Within DD-PBE0 on HSE06 geometries, the point defect Fe(Zr) in monoclinic zirconia (charge 0, spin 2, about C1 symmetry, nucleus: O with 3 Zr at 2.10 to 2.20 Å and 1 Fe at 2.31 Å, 2.31 Å from the atom with the most spin) (remark: the ground state is unsure) is found to have an a_iso(¹⁷O) of -9.61 MHz, an electron–nuclear dipolar coupling constant T for ¹⁷O (A∥ = A_iso + 2T) of -2.82 MHz, a ¹⁷O quadrupole coupling constant of -1.28 MHz and an integrated spin magnetization in the atom's Voronoi volume of 0.055 electrons. Within PBEsol on HSE06 geometries, Mg on In's site next to a vacancy of In in bixbyite In2O3 (Ia-3) (charge -1, spin 1/2, on the In site with 6 O at a mean 2.18 Å and the In site with 6 O at a mean 2.19 Å, about C1 symmetry, nucleus: O with 1 O at 1.31 Å and 2 In at 2.42 to 2.49 Å, 1.31 Å from the atom with the most spin) is found to have an a_iso(¹⁷O) of -23.4 MHz, an electron–nuclear dipolar coupling constant T for ¹⁷O (A∥ = A_iso + 2T) of -72.1 MHz, a ¹⁷O quadrupole coupling constant of -13.3 MHz and an integrated spin magnetization in the atom's Voronoi volume of 0.428 electrons. Within PBEsol on HSE06 geometries, the Nᵢ–Hᵢ center in m-hafnium oxide (charge +1, spin 1/2, about C1 symmetry, nucleus: O with 3 Hf at 2.05 to 2.16 Å, 2.4 Å from the atom with the most spin) (remark: this charge is never the stable one) is found to have an a_iso(¹⁷O) of -16.4 MHz, an electron–nuclear dipolar coupling constant T for ¹⁷O (A∥ = A_iso + 2T) of -19.0 MHz, a ¹⁷O quadrupole coupling constant of 0.65 MHz and an integrated spin magnetization in the atom's Voronoi volume of 0.117 electrons. The N(O)–As(Si) center in low quartz (silica) (charge -1, spin 1/2, about C1 symmetry, nucleus: O with 1 Si at 1.60 Å and 1 As at 1.86 Å, 1.86 Å from the atom with the most spin) was studied in HSE06 (remark: this charge is never the stable one), where its a_iso(¹⁷O) equals -110 MHz, its electron–nuclear dipolar coupling constant T for ¹⁷O (A∥ = A_iso + 2T) equals -33.9 MHz, its ¹⁷O quadrupole coupling constant equals -5.33 MHz, its EFG asymmetry parameter η equals 0.62, its integrated spin magnetization in the atom's Voronoi volume equals 0.199 electrons and its atomic s spin population ρ_s (PAW sphere) equals 0.013 electrons. The Hᵢ–F(O) center in sinoite (disilicon dinitride oxide) (charge -1, spin 1/2, about Cs symmetry, nucleus: O with 2 Si at 1.62 Å, 3.32 Å from the atom with the most spin) was studied in DD-PBE0 on HSE06 geometries (remark: this charge is never the stable one), where its a_iso(¹⁷O) equals -5.79 MHz, its electron–nuclear dipolar coupling constant T for ¹⁷O (A∥ = A_iso + 2T) equals -1.88 MHz, its ¹⁷O quadrupole coupling constant equals -5.28 MHz and its integrated spin magnetization in the atom's Voronoi volume equals 0.027 electrons. Within DD-PBE0 on HSE06 geometries, the Oᵢ–Va(Si) center in β-silicon nitride (charge +3, spin 1/2, about C1 symmetry, nucleus: O with 2 N at 1.37 to 1.41 Å, part of the defect, 1.37 Å from the atom with the most spin) is found to have an a_iso(¹⁷O) of 0.06 MHz, an electron–nuclear dipolar coupling constant T for ¹⁷O (A∥ = A_iso + 2T) of -12.6 MHz, a ¹⁷O quadrupole coupling constant of 17.5 MHz and an integrated spin magnetization in the atom's Voronoi volume of 0.053 electrons. Sb on Al's site in α-Al2O3 (R-3c) (charge -3, spin 1/2, about C1 symmetry, nucleus: O with 4 Al at 1.82 to 2.00 Å, 3.0 Å from the atom with the most spin) was studied in DD-PBE0 on HSE06 geometries (remark: this charge is never the stable one), where its a_iso(¹⁷O) equals -97.5 MHz, its electron–nuclear dipolar coupling constant T for ¹⁷O (A∥ = A_iso + 2T) equals -7.52 MHz, its ¹⁷O quadrupole coupling constant equals 2.27 MHz and its integrated spin magnetization in the atom's Voronoi volume equals 0.084 electrons. The Zn(Ga)–Zn(Ga) center in IGZO (InGaZnO₄) (P2/m, monoclinic) (Ga and Zn ordered in rows, charge -1, spin 1/2, about Cs symmetry, nucleus: O with 1 Zn at 1.98 Å and 3 In at 2.17 Å, 2.87 Å from the atom with the most spin) was studied in HSE06, where its a_iso(¹⁷O) equals -5.40 MHz, its electron–nuclear dipolar coupling constant T for ¹⁷O (A∥ = A_iso + 2T) equals -5.91 MHz, its ¹⁷O quadrupole coupling constant equals -0.26 MHz, its EFG asymmetry parameter η equals 0.17, its integrated spin magnetization in the atom's Voronoi volume equals 0.031 electrons and its atomic s spin population ρ_s (PAW sphere) equals 0.001 electrons.